Computed values

| compound | space group | method | V/N [Å^3/atom] |
|---|---|---|---|
| monoclinic Cu2SiS3 | Cc | DFT (PBEsol) | 17.1 |